CsCdTlCl₆ in P312, no. 149 (-0.75% biaxial strain in the (0001) plane) was studied in HLE17, where its computed band gap equals 2.87 eV. Ta₅Ag in P2/m, no. 10 was studied in HSEsol, where its computed band gap equals 0.00 eV. Within GAM, L12 TiRh₃ is found to have a computed band gap of 0.00 eV. Measurements on TiRh3 (Pm-3m) find a band gap of 0 eV (a metal, no gap). InGa₆P₇ in R3m, no. 160 (+1% biaxial strain in the (0001) plane) was studied in HSE06, where its computed band gap equals 1.91 eV. Within PBEsol, LaScO₄ in Cm, no. 8 is found to have a computed band gap of 3.32 eV. Within HSE06, Ta₂VFeCo₂ in C2/m, no. 12 is found to have a computed band gap of 0.00 eV. Within BEEF-vdW, LaPdHgGa₂ in F222, no. 22 is found to have a computed band gap of 0.00 eV. MgAgAs-type TiPtGe (+3% biaxial strain in the (110) plane) was studied in LDA, where its computed band gap equals 0.58 eV. ordered In₀.₂₅Ga₀.₇₅As in Pmm2, no. 25 (+0.5% biaxial strain in the (010) plane) was studied in HISS, where its computed band gap equals 1.39 eV. Experiment gives In0.25Ga0.75As (alloy, F-43m) a band gap of 1.18 eV (film, strained on GaAs, optical measurement). ordered InP₀.₈₇₅As₀.₁₂₅ in F4̄3m, no. 216 was studied in HSE06, where its computed band gap equals 1.22 eV. Hf₄CN₃ in Amm2, no. 38 was studied in PBEsol, where its computed band gap equals 0.00 eV. ScY₂AlN₄ in R3̄m, no. 166 was studied in HSE06, where its computed band gap equals 1.27 eV. Within r²SCAN+SOC, V₂GaC MAX phase is found to have a computed band gap of 0.00 eV. Cu in Fm-3m (+1.5% biaxial strain in the (110) plane) was studied in HSE12, where its computed band gap equals 0.00 eV. Experimentally, unstrained Cu (Fm-3m) has a band gap of 0 eV (a metal, no gap). ZrO₂ in C2/m, no. 12 (on the lattice of TiO2) was studied in RS-DDH, where its computed band gap equals 6.30 eV. As measured, ZrO2 (phase not stated) has a band gap of 5.8 eV (gate oxide). Within HSE06, MgTi₂O₅ in Cmcm, no. 63 (on the lattice of MgHf2O5) is found to have a computed band gap of 4.03 eV. Experimentally, unstrained MgTi2O5 (pseudobrookite, Cmcm) has a band gap of 3.4 eV.